1. ordered In0.5Ga0.5As, lattice In atom given an initial recoil energy, CuAu-type ordered zincblende, As_4 first-neighbour shell, 144 atoms, T = 0 K, direction [1 0.68 -0.52] at 62° to the closest bond, passing 1.3 Å from the As atom 4.7 Å ahead, one MD run with a 10.9 eV recoil: r²SCAN molecular dynamics distance of the primary knock-on atom (PKA) from its initial position at 7.84 fs 0.33 Å, distance of the primary knock-on atom (PKA) from its initial position at 10.51 fs 0.45 Å, distance of the primary knock-on atom (PKA) from its initial position at 15.95 fs 0.67 Å, distance of the primary knock-on atom (PKA) from its initial position at 24.42 fs 1.00 Å, distance of the primary knock-on atom (PKA) from its initial position at 33.28 fs 1.34 Å, distance of the primary knock-on atom (PKA) from its initial position at 49.07 fs 1.89 Å
2. gas-phase dissociative electron attachment e⁻ + AlMe2(NEt2) → AlMe2 + NEt2⁻: CCSD(T)//ωB97X-D3(BJ) (remark: not checked against measurements) thermodynamic energy threshold E_thr at 0 K 3.39 eV
3. m-zirconium(IV) oxide, Ga–N defect pair (Ga_Zr–N_O), charge +3, spin 1/2, on the O site with 3 Zr at a mean 2.09 Å, about C1 symmetry, nucleus: Zr with 6 O at 2.00 to 2.29 Å and 1 N at 2.79 Å, 2.79 Å from the atom with the most spin: DD-PBE0 on HSE06 geometries (remark: the isotropic part lacks core polarization) ⁹¹Zr anisotropic hyperfine coupling constant b (A∥ = a + 2b) -2.15 MHz
4. monoclinic hafnium(IV) oxide (P21/c), Al–Sn defect pair (Al_Hf–Sn_Hf), minimum-energy configuration at every charge state: hybrid DFT (HSE06) (remark: not checked against measurements) E(-/3-) - E_VBM 4.47 eV, pressure coefficient of the energy separation from the VBM up to the (-1/-3) level 47 meV/GPa, ∂(E_CBM − ε(-1/-3))/∂P -47 meV/GPa